Computed values

Task: estimate the DFT (r2SCAN) result for S substituting for Si at the coincidence interface of C54 TiSi2(001) with Si-terminated 3C-SiC(111) (most stable site, one solute atom per 0.59 nm², matched at 3:7 surface cells, rotated by 10.7°, SiC strained by 1.6% and 1%, with a the shortest axis and c the longest) (remark: an idealized interface, with no sites tried inside the SiC).
Answer: smallest S-Ti spacing around the S solute 2.39 Å, smallest S-Si spacing around the S solute 2.42 Å, S solute charge from Bader analysis -1.16 e and volume of the Voronoi polyhedron around the S solute 15.5 Å3

Task: estimate the DFT (r2SCAN) result for Sc-site S at the commensurate Al₃Sc(111)/TiN(111) heterointerface, Ti-terminated on the TiN side (preferred site, area per solute 0.87 nm², surface cell ratio 1:4, relative rotation 0°, residual TiN strain -3.4% / -3.4%) (remark: an idealized interface, with no sites tried inside the TiN).
Answer: smallest S-Ti spacing around the S solute 2.40 Å, smallest S-Al spacing around the S solute 2.94 Å, S solute charge from Bader analysis -1.44 e, Hirshfeld magnetic moment of the S solute 0.00 Bohr magnetons and volume of the Voronoi polyhedron around the S solute 16.2 Å3

Q: What does DFT (r2SCAN) give for S substituting for Si at the coincidence interface of C54 TiSi2(001) with bcc Ta(110) (most stable site, one solute atom per 1.18 nm², matched at 6:15 surface cells, rotated by 10.7°, Ta strained by 1.6% and 0.2%, with a the shortest axis and c the longest) (remark: an idealized interface, with no sites tried inside the Ta)?
A: The smallest S-Ti spacing around the S solute is 2.44 Å, the smallest S-Ta spacing around the S solute is 2.55 Å, the smallest S-Si spacing around the S solute is 3.20 Å, the S solute charge from Bader analysis is -1.33 e and the volume of the Voronoi polyhedron around the S solute is 16.5 Å3.